Simulation summary

With HSE06 ΔSCF on r2SCAN+rVV10 geometries, we obtain for an O atom (in C5HF6O2; bonded to C, and to Hf of the surface) of reacted hexafluoroacetylacetone (enol) (split into C5HF6O2 (on Hf and O) and H (on O)) on bare monoclinic HfO2(001) (coverage 0.95 per nm²) (remark: its lab check passed, but had no case like this; the surface is metastable, as it has a lower form; other products may be lower) an EB(O 1s) (adsorbate-free surface E_vac = 0, calibrated to one experimental line) of 536.93 eV and an EB(O 1s) − EB(substrate O 1s) of 0.89 eV.

With r2SCAN ΔSCF on r2SCAN+rVV10 geometries, we obtain for an O atom (in a molecule with no bond to the surface; bonded to S; one of 2 alike) of intact adsorbed MeSO3H on α-cristobalite SiO2(101) with 2.4 OSiMe3 and 2.4 OH per nm² (coverage 0.61 per nm²) (remark: its lab check passed, but had no case like this; one of several forms of this termination) an EB(O 1s) (adsorbate-free surface E_vac = 0, calibrated to one experimental line) of 537.24 eV, an EB(O 1s) − EB(substrate O 1s) of -0.03 eV, an O 1s core-level shift excluding final-state screening, relative to the same line of the substrate of -0.12 eV and a final-state contribution to the O 1s core-level shift relative to the substrate peak of 0.09 eV.

Calculations on a surface O atom (bonded to 2 H and Al; donating an H bond to O; 0.1 Å below the adsorbate-free surface's top heavy atom) beside reacted HBr (split into Br (on Al) and H (on O)) on OH-terminated α-Al2O3(0001) with terminal and bridging OH densities of 5.1 and 5.1 nm⁻², respectively (coverage 0.73 per nm²) with PBEsol ΔSCF on r2SCAN+rVV10 geometries (remark: its lab check passed, but had no case like this; other products may be lower) yield an EB(O 1s) (adsorbate-free surface E_vac = 0, calibrated to one experimental line) of 539.52 eV and an EB(O 1s) − EB(substrate O 1s) of 3.01 eV.

With PBEsol ΔSCF on r2SCAN+rVV10 geometries, we obtain for a surface O atom (bonded to H and Ti, and to In of the adsorbate; donating an H bond to O; 0.1 Å below the adsorbate-free surface's top heavy atom) beside intact adsorbed InMe3 on OH-terminated anatase TiO2(001) (4.7 terminal OH nm⁻²) (coverage 0.78 per nm²) (remark: its lab check passed, but had no case like this; the real surface's full reconstruction is left out) an EB(O 1s) (adsorbate-free surface E_vac = 0, calibrated to one experimental line) of 536.42 eV and an EB(O 1s) − EB(substrate O 1s) of 0.74 eV.

With HSE06 ΔSCF on r2SCAN+rVV10 geometries, we obtain for an O atom (in CH3O; bonded to C, and to 3 Zn of the surface) of the adsorbed product of the step OH* + MeOH → OMe* + H2O on hydroxylated wurtzite ZnO(0001) (5.6 bridging OH/nm²) (coverage 0.92 per nm²) (remark: the slab has an unscreened polarization field; the slab's own field lowers the top's lines by roughly 0.2 eV against the substrate's; the product may have lower forms) an EB(O 1s) (adsorbate-free surface E_vac = 0, calibrated to one experimental line) of 534.30 eV and an EB(O 1s) − EB(substrate O 1s) of 1.19 eV.